DFT results

crystal & symmetry & system & method & remark & valence band maximum below the vacuum level [eV] \\
\hline
MoTe2 & - & sheet & HISS & - & 5.31 \\
LiCdBO3 & P-1 & (001) surface plane, 11.0 Å film & PBEsol & - & 6.03 \\
CdSbO2F & P21/m & sheet, 1 layer & r2SCAN+D4 & - & 6.35 \\
orthorhombic CaZrO3 & Pnma & (001) surface, 11.1 Å film & LDA & - & 6.25 \\
Hf3PtS8 & - & neutral Hf vacancy (site 1 of 2) in a sheet, 36-atom cell & HSE06 & - & 6.47 \\
CdSnZn2Te4 & I-4 & (100) surface plane, 13.0 Å film & r2SCAN & doubtful: the cells may differ in a second way, such as a distortion that only some of them made, so their differences needn't come from the stated change & 5.11 \\
IrF3 & R-3c & (11-20) surface, 4.9 Å film & PBEsol & - & 6.54 \\
Ag2RuBr6 & - & neutral Ag vacancy defect in a sheet, 36-atom cell & HSE12s & doubtful & 6.98 \\
Ba2PN3 & Cmcm & (110) surface, 16.4 Å film & PBEsol & - & 2.51 \\
In2AlPAs2 & I-4m2 & (100) surface plane, 4.2 Å film & PBEsol & - & 5.29 \\
Ba2PdPH & P2_1/m & (010) surface plane, 8.8 Å film & mTASK & - & 1.86 \\
BaNiGe & Pnma & (010) surface plane, 4.2 Å film & LDA & - & 2.83 \\
ZnTiN2 & Pna2_1 & (010) surface plane, 13.0 Å film & LDA & - & 4.77 \\
HgSbP & P3m1 & (11-20) surface plane, 5.8 Å film & PBEsol+D3 & - & 4.48 \\
CsKPdH4 & I-4m2 & (100) surface plane, 15.2 Å film & r2SCAN & - & 4.50 \\
Rb2HOBr & P2_1/m & (010) surface plane, 6.6 Å film & r2SCAN & - & 4.56 \\
FeAsO4 & Pmn21 & (100) surface, 5.8 Å film & HSE06 & not the ground state & 8.79 \\
PbMn2I6 & C2/m & ultrathin sheet, 1 layer & HSE12s & - & 6.74 \\
RbCrSe2 & R3m & (11-20) surface plane, 7.6 Å film & PBEsol & - & 3.08 \\
Li3LaAs2 & P-3m1 & (10-10) surface, 11.2 Å film & r2SCAN & - & 4.05 \\
Sc2Se3 & P21/m & (010) surface, 9.5 Å film & r2SCAN+D3(BJ)-ATM & - & 5.85 \\
Sr5CaO6 & C2/m & (010) surface plane, 5.4 Å film & vdW-DF3-opt2 & - & 3.09 \\
Hf3TiS4Se4 & - & sheet & r2SCAN & - & 6.05 \\
SrHN & Cmcm & (001) surface plane, 10.8 Å film & optB88-vdW & - & 2.93 \\
ZrSnS4 & C2/c & ultrathin sheet, 2 layers & LDA & - & 6.88 \\
Si2GeSn & P2/m & (100) surface, 20.0 Å film, hydrogen-capped & r2SCAN & - & 4.21 \\
PbCdSnTe3 & Imm2 & (100) surface plane, 8.8 Å film & vdW-DF2 & - & 4.88 \\
ordered Mg0.5Hg0.5S & - & film, in (010) orientation,, about 9 Å thick (on the ordered crystal's own axes) & HISS+SOC & - & 6.62 \\
ZnPS3 & P-1 & ultrathin sheet, 1 layer & LDA & - & 6.42 \\
Bi2Ge2O7 & C2/m & (110) surface, 5.7 Å film & r2SCAN & - & 6.76 \\
Cu4ZrS4 & I-42m & (001) surface plane, 16.0 Å film & LDA & - & 5.93 \\
ordered Rb0.5K0.5AgTe & P-3m1 & (11-20) surface plane, 11.8 Å film & PBEsol & - & 4.37 \\